Calculated properties

| crystal | symmetry | case | functional | result |
|---|---|---|---|---|
| barium strontium titanium oxide (Ba2SrTi2O7) | #166 | (11-20) surface plane | DFT-r2SCAN | electron affinity (semilocal DFT) 2.10 eV; semi-local DFT ionization potential (IP) 6.05 eV |
| Ru6PdPt6Au8 intermetallic | #12 | - | DFT-r2SCAN | atomic volume 15.6 Å³ per atom |
| SrAl4SnO2(BO3)4 | #2 | - | DFT-HSE06 | calculated min. direct gap 5.47 eV |
| Rb12K12AgO6Cl11 | #5 | - | r2SCAN+rVV10 | net spin moment 0.00 μ_B/atom |